When the reaction Ru(tmm)(CO)3 → Ru(tmm)(CO)2* + CO (Ru(tmm)(CO)3 = tricarbonyl(trimethylenemethane)ruthenium) at a full inhibitor layer of benzotriazole (bound by benzotriazole + NH2* → C6H4N3* + NH3; 3.4 per nm²) on amorphous Si3N4 with 4.3 NH2 and 4.3 NH per nm² (1.16 nm² cell) is calculated with optB88-vdW//r²SCAN+rVV10 (remark: not checked against measurements; from a constrained structure, not a true saddle; its edge-sharing tetrahedra may be unusually reactive; one patch of a glass that a learned potential made; the slab has a lower form), the ETS relative to the separated reactants is 2.81 eV, the activation barrier from the adsorbed state is 3.59 eV and the shift of the transition-state energy by the inhibitor, inhibited less uninhibited surface, each at its best site is 2.10 eV.
We ran PBEsol on Sn/Ir(111) surface alloy with 0.25 ML Sn in the top layer (remark: the added element's arrangement is assumed) and found that its E_vac − EF is 4.82 eV.
We ran LAK on r²SCAN geometries on an O atom (bonded to 2 In and 1 Ga; 3.25 Å from the defect) at an O vacancy (charge 0; the missing O was bonded to 2 In, 1 Ga and 1 Zn; nearest metals Ga at 1.4 Å, In at 2.0 Å, Zn at 2.5 Å, In at 2.7 Å and Zn at 3.2 Å) in a-InGaZnO₄ (remark: such values missed their lab check; a learned potential made the glass) and found that its ¹⁷O quadrupolar coupling constant C_Q is 5.51 MHz.
We ran a mean-field microkinetic model on rev-vdW-DF2 (worse than guessing on published processes) on thermal ALD of IrSi on Si-terminated IrSi(011) (axes b < a < c) from IrCl(CO)3, then SiH4, then H2 (doses: 10 Pa for 2 s then 100 Pa for 10 s then 100 Pa for 10 s, with 5 s purges) (remark: this model missed its lab check; growth from the precursor alone may be false; the model has no sink for the precursor's carbon, so any that stays limits growth; some by-products' volatility is assumed; self-limited growth, off the film's composition) and found that its net Ir loading per cycle at T = 300 °C is 7.6 atoms/nm² and its net Si loading per cycle at T = 300 °C is 13 atoms/nm².
We ran r2SCAN on an Oᵢ center in AlIr [Pm3̄m] (p(O₂) = 1 bar, compound formation neglected) (remark: not checked against measurements; the real crystal is probably full of vacancies, unlike this ideal one) and found that its log₁₀ ceq (dissolved O atoms per host atom, T = 100 °C) is -19.0, its log₁₀ ceq (dissolved O atoms per host atom, T = 400 °C) is -12.4 and its log₁₀ ceq (dissolved O atoms per host atom, T = 800 °C) is -9.3.
When SiCl₂N(CH₃)₂(ads) → SiClN(CH₃)₂(ads) + Cl(ads) on Si-terminated RhSi(011) (MnP type, axes b < a < c) is calculated with harmonic transition-state theory on r²SCAN+rVV10//rev-vdW-DF2 (remark: the same calculation in rev-vdW-DF2 missed its lab check on barriers), the decadic logarithm of the forward rate coefficient in s⁻¹ at 200 °C is 9.6, the decadic logarithm of the forward rate coefficient in s⁻¹ at 300 °C is 10.2, the decadic logarithm of the forward rate coefficient in s⁻¹ at 400 °C is 10.6 and the log10 kb (s⁻¹ per site, unit coverages) at 300 °C is 6.4.
We ran ωB97M-V/SMD//B3LYP-D4 with no outer waters on the aqueous conversion of [In(C4H4O5)(H2O)3]⁺ (octahedral, singlet, ligand bound by 1 alcohol OH and 2 carboxyl O, protonated at coordinated alcohol O) to [In(C4H5O5)(OH)(H2O)4]⁺ (octahedral, singlet, ligand bound by 1 carboxyl O, protonated at alcohol O and carboxyl O) (balanced by liquid water; ligand, in any protonation state: L-malate) (remark: not checked against measurements) and found that its standard Gibbs energy change (ΔG°, 25 °C) is 26.1 kJ/mol.
We ran PBE0-D3(BJ)//ωB97X-D3(BJ) on the electron-induced cleavage of a free FeH₂(CO)₄ molecule into neutral FeH₂(CO)₃, the CO⁺ fragment ion and 2 outgoing electrons (remark: not checked against measurements) and found that its thermodynamic threshold (T = 0 K) is 15.98 eV.
We ran r²SCAN+rVV10 on wurtzite AlN with Zn on 8.33% of the cation sites and Ti on 8.33% of the cation sites ((0001) film at +2% biaxial strain, one quasi-random Al40Zn4Ti4N48 cell) (remark: not checked against measurements) and found that its ε⊥^S (static, E ⊥ c) is 9.15 and its clamped static relative permittivity along the c axis is 12.33.
When electron-impact ion-pair formation from gas-phase SiH₃(CF₃) giving rearranged SiH₂(CF₃)⁺ and H⁻ is calculated with PBE0-D3(BJ)//ωB97X-D3(BJ) (remark: not checked against measurements), the thermodynamic threshold (T = 0 K) is 10.05 eV.
When anatase TiO2 with 1 Ba for Ti and 2 F for O in 8 formula units (lowest arrangement found, stress-free) is calculated with PBEsol (remark: the same calculation in r2SCAN+rVV10 missed its lab check; the rutile cell is partly reconstructed; these methods wrongly put other TiO2 phases below rutile), the ΔE vs. rutile is -144.4 meV per formula unit.
When dimethylbis(methylcyclopentadienyl)hafnium adsorbed on a full inhibitor layer of aniline (bound by aniline → C6H6N* + ½ H2; 2.0 per nm²), less one molecule per cell, on bare W(110) slab (1.48 nm² periodic slab model) is calculated with transition-state theory on optB88-vdW//r²SCAN+rVV10 (remark: not checked against measurements; with estimated vibrations), the Arrhenius activation energy for molecular desorption (250 °C) is 1.01 eV, the 150 °C rate constant for desorption as the intact molecule, as log10(k/s⁻¹) is 8.1, the 250 °C rate constant for desorption as the intact molecule, as log10(k/s⁻¹) is 10.4 and the 350 °C rate constant for desorption as the intact molecule, as log10(k/s⁻¹) is 12.0.
When the gas-phase ion-pair formation e⁻ + B(allyl)Me2 → B(allyl)Me⁺ + CH3⁻ + e⁻ is calculated with ωB97M-V//ωB97X-D3(BJ) (remark: not checked against measurements), the thermodynamic threshold (T = 0 K) is 10.24 eV.
We ran PBEsol on Ru-site S at the [11̄0] symmetric tilt Σ3 (111) grain boundary in CsCl-type RuAl (one solute per 0.62 nm² of boundary area) (remark: not checked against measurements; the fracture surfaces are metastable) and found that its Rice-Wang ΔW_sep per solute, most favorable free-surface site on either side of the fracture (< 0 embrittling) is -2.72 eV.
When the P(C)-N(C) complex in 4H-carborundum (4H polytype, charge +1, spin 1/2, on the hexagonal site of C and the hexagonal site of C, about C1 symmetry, nucleus: C with 4 Si at 1.85 to 1.89 Å, 1.85 Å from the atom with the most spin) is calculated with HSE06 (remark: sensitive to the k-mesh), the smallest-magnitude principal component of the carbon-13 HFC tensor is 53.7 MHz, the intermediate-magnitude principal value of the ¹³C hyperfine tensor is 54.4 MHz, the largest-magnitude principal value of the ¹³C hyperfine tensor is 60.5 MHz and the core spin-polarisation contribution to the ¹³C Fermi contact term is -0.25 MHz.
We ran r²SCAN+rVV10 on the reaction Ga-O + H2O → Ga-OH + H-O of one molecule with one Ga-O bond in Ga₂O₃ (amorphous) (single site chosen for a low-energy product: bond length 1.79 Å, Ga under attack with 4 O neighbors, departing O with 2 Ga neighbors and a bond angle of 103°) (remark: barely checked against measurements; a learned potential made the glass; other bonds change too; probably about 0.2 eV too low, to judge by coupled cluster on molecules; the search is unsure in glasses with a metal; includes the molecule's move from another atom, where it may react more easily; the attacked bond doesn't fully break) and found that its ΔE‡ relative to the molecule's lowest minimum beside the bond is 0.62 eV.
When Rh(211) with adsorbed SiCl₄ is calculated with detailed balance with unit sticking on rev-vdW-DF2 (remark: this method missed its lab check on binding energies), the log10 k_des (s⁻¹) at 200 °C is 7.6, the log10 k_des (s⁻¹) at 300 °C is 9.0 and the log10 k_des (s⁻¹) at 400 °C is 9.9.
We ran transition-state theory on optB88-vdW//r²SCAN+rVV10 on the reaction [C10H22Si]H* + RuO4 → [C10H22Si]ORuO2(OH)* at a full inhibitor layer of (dimethylamino)dimethyl(octyl)silane (bound by SiMe2(nOct)(NMe2) + H* → SiC10H23* + C2H7N; 0.7 per nm²) on methyl-terminated amorphous SiO₂ with residual OH (2.8 Si-CH₃ and 1.4 OH per nm²), a model of SiOCH (at a gas pressure of 10 Pa, in a 1.45 nm² simulation cell) (remark: not checked against measurements; one patch of a glass that a learned potential made; the product can fall back, so it assumes a further step that takes 1 s; the slab may have a lower form; with estimated vibrations) and found that its log10(r_net / s⁻¹) per site at 150 °C, competing reactions neglected is -4.6, its log10(r_net / s⁻¹) per site at 250 °C, competing reactions neglected is -6.1 and its log10(r_net / s⁻¹) per site at 350 °C, competing reactions neglected is -7.2.
When a Cl atom (bonded to 3 Mo of the surface) of reacted MoCl5 (split into Cl4Mo (on Mo and O) and Cl (on Mo)) on Mo(110) slab with a p(2×1) array of O adatoms in threefold-coordinated hollows (½ monolayer) (0.89 nm⁻² coverage) is calculated with RPBE ΔSCF on r²SCAN+rVV10 geometries (remark: not checked against measurements; other products may be lower), the Cl 2p3/2 binding energy shift relative to Cl bonded to H in gas-phase HCl (work function of the adsorbate-free surface added) is -3.56 eV.
When the gas-phase ion-pair formation e⁻ + AsMe2(NCO) → AsMe2⁺ + NCO⁻ + e⁻ is calculated with ωB97M-V//ωB97X-D3(BJ) (remark: not checked against measurements), the thermodynamic threshold (T = 0 K) is 7.76 eV.
We ran rev-vdW-DF2//r²SCAN+rVV10 on the reaction HF(g) → HF(surface, split or whole) on hydroxylated (111) surface of MgO bearing 13.1 bridging OH groups per nm², following uptake of 4.4 HF molecules per nm² (in-plane supercell area: 0.92 nm2) (remark: not checked against measurements; a rebuilt layer, which a real surface needn't reach) and found that its ΔEr averaged over coverage from 0 to this value is -1.48 eV and its mean energy change of the reaction on going from 2.2 nm⁻² to this coverage is -1.51 eV.
When a Se(N) center in h-boron nitride is calculated with DD-RSH-CAM (remark: this method missed its lab check), the maximum stable charge state, q_max is 1 e and the lowest stable charge state is -1 e.
We ran rev-vdW-DF2 on SiCl₃F adsorbate on Ni-terminated δ-Ni₂Si(100) (lattice axes b < a < c) (remark: this method missed its lab check on binding energies) and found that its adsorption free energy in the harmonic approximation at 200 °C and 10 Pa is 0.39 eV, its adsorption free energy in the harmonic approximation at 300 °C and 10 Pa is 0.64 eV and its adsorption free energy in the harmonic approximation at 400 °C and 10 Pa is 0.89 eV.
We ran r²SCAN+rVV10 on rock salt-type Ga₀.₇₅Sc₀.₂₅N:Al (50% of cations) (zero external stress, random alloy modelled by one Al₂₄Sc₁₂Ga₁₂N₄₈ SQS) and found that its effective coordination number of nitrogen is 5.8 and its mean N bond length is 2.096 Å.